crystal & symmetry & system & observed & method & remark & result \\
\hline
monoclinic In2GaAl3N6 & Cm, no. 8 & under uniaxial strain of -1.6% in the [010] direction & - & DFT (PBEsol) & - & average volume per atom 12.1 Å³ per atom \\
rhombohedral Zn2InGa3O8 & R-3m, no. 166 & - & - & MACE-MPA-0 (machine-learned potential) & - & bulk elastic modulus 159 GPa \\
orthorhombic MoSi & Cmmm, no. 65 & - & - & MACE-MPA-0 (machine-learned potential) & - & E_form -0.07 eV atom⁻¹ \\
beta-Ge3N4 & - & - & - & SevenNet-0 (machine-learned potential) & - & average volume per atom 12.7 Å³ per atom \\
NaLiFe2F6 & Amm2 & -2% uniaxial strain along [001] & - & DFT (PBEsol) & - & average volume per atom 10.6 Å³ per atom \\
orthorhombic RuRh & Cmmm, no. 65 & - & - & revPBE & doubtful: it includes the strain energy of another functional's geometry & E_form 0.41 eV atom⁻¹ \\
monoclinic InBP2 & C2/m, no. 12 & - & - & SCAN & - & calculated band gap 0.00 eV \\
Rb2TeCl6 & Fm-3m & - & - & DFT-LDA & - & bulk elastic modulus 22 GPa \\
CuIn3 & P4/mmm & on the lattice of AgIn3 & - & DFT (PBE) & without LO-TO splitting & highest-frequency Γ mode without LO–TO splitting 107 1/cm \\
trigonal PbMgSe2 & P3m1, no. 156 & - & - & DFT (PBE) & without LO-TO splitting & highest-frequency Γ mode without LO–TO splitting 254 1/cm \\
GeSSe & - & nanosheet, under an in-plane biaxial strain of +2% & - & MACE-MPA-0 (machine-learned potential) & - & lowest Γ-point phonon frequency excluding acoustic modes (imaginary reported as negative) 118.8 1/cm \\
As2O5 & Fdd2 & -1.2% biaxial strain in the (100) plane & - & DFT (PBEsol) & - & electron effective mass m* 0.45 m_0 \\
HfO2 & Pca21 & - & HfO2 (phase not stated): band gap = 5.8 eV & HSE06@PBE & - & calculated band gap 6.37 eV \\
tetragonal ZrGeO4 & P4/nbm, no. 125 & - & - & MS2 & doubtful & hole effective mass (harmonic mean over directions) 2.671 m_0 \\
monoclinic CdMnSeTe & Cm, no. 8 & under uniaxial strain of +1.5% in the [100] direction & - & r2SCAN meta-GGA & - & largest on-site spin moment 4.173 μB \\
rhombohedral Ga2Se2Te & R3m, no. 160 & - & - & vdW-DF2 & - & N(E) within ~0.2 eV of EF 0.304 states/eV per atom \\
Er4V4In7 & I4/mmm & - & - & DFT (PBE) & - & E_form -0.08 eV atom⁻¹ \\
MgSn5O6 & P4mm & -1.5% biaxial strain in the (001) plane & - & rev-vdW-DF2 & - & average volume per atom 17.7 Å³ per atom \\
cubic ZnAl2S4 & Fd-3m, no. 227 & - & - & vdW-DF-cx & without LO-TO splitting & highest-frequency Γ mode without LO–TO splitting 449 1/cm \\
monoclinic Ta3VO10 & Pm, no. 6 & - & - & r2SCAN meta-GGA & - & average volume per atom 13.4 Å³ per atom \\
vacancy-ordered double perovskite Rb2SnCl6 & - & - & - & optB88-vdW & doubtful & hole effective mass (harmonic mean over directions) 1.447 m_0 \\
rhombohedral Co2Te3 & R-3, no. 148 & - & - & DFT (PBE) & - & density 7.984 g/cm3; average nearest-neighbor distance ⟨dNN⟩ 2.568 Å; cell length a 6.682 Å; lattice parameter c 16.16 Å; average distance from the Co site to its 6 nearest neighbors 2.588 Å \\
CdZnW4O10 & Amm2 & - & - & r2SCAN meta-GGA & - & average volume per atom 13.9 Å³ per atom \\
trigonal NbWC & P3m1, no. 156 & under uniaxial strain of +0.5% in the [11-20] direction & - & PET-OMAD-S (machine-learned potential) & - & average volume per atom 13.0 Å³ per atom \\